First-principles data

[r2SCAN+rVV10] individual cobalt adatom on a two-monolayer pseudomorphic tantalum film on Mo(110) (remark: functionals disagree on its spin; the added element's arrangement is assumed): shortest distance to an Ta atom at the most stable adsorption site = 2.47 angstrom, height above the topmost atom of the clean surface at the most stable adsorption site = 1.82 angstrom, Bader charge at the most stable site = -0.45 e, abs(μ_spin) on the adatom (Hirshfeld, lowest site) = 1.77 μB
[PBEsol] a single Pd adatom at a close-packed step of Ta(110): d(Ta)_min at the bottom of the step = 2.53 angstrom, Bader charge at the step's foot = -0.85 e, Hirshfeld spin moment, absolute value, at the step's foot = 0.00 μB